Nb5AsTe2 (Pm, no. 6), dopants far apart | PET-MAD-S 1.6 (machine-learned potential) | pair interaction energy E_int (negative values indicate attraction) -0.765 eV
Sn4AuAg11 (Pm, no. 6), short dopant–dopant distance | PBEsol | pair interaction energy E_int (negative values indicate attraction) 0.037 eV
Cu3Ni3Co11Fe (Cm, no. 8), short dopant–dopant distance | PET-OMat-S (machine-learned potential) | pair interaction energy E_int (negative values indicate attraction) 0.063 eV
CuPd7Ag10 (Cm), middle pair | HSE06 (remark: doubtful: it includes the strain energy of another functional's geometry) | pair interaction energy E_int (negative values indicate attraction) 0.093 eV